{"compound": "amorphous InGaZnO4", "system": "H atom (neighbours Ga at 1.56 Å (which has 4 O); nearest O at 2.81 and 2.84 Å) at an O vacancy holding one H (charge -1; as H on metal; the missing O was bonded to 2 Ga and 1 Zn; nearest metals Ga at 1.9 Å, Zn at 2.5 Å, Ga at 2.9 Å, Ga at 3.1 Å and In at 3.6 Å)", "method": "r2SCAN meta-GGA", "remark": "such values missed their lab check, which had only other elements; a learned potential made the glass; metals trap two of the electrons, and in HSE06 such forms are almost never as stable as charge +1; includes a lasting rearrangement of the glass", "NQCC C_Q for ²H [MHz]": 0.075, "η_Q": 0.01}